Calculated properties

Task: estimate the WC result for the (11-20) surface of rhombohedral Al4C3 (space group R-3m) (5.0 Å film).
Answer: computed lowest direct band-gap energy E_dir 0.365 eV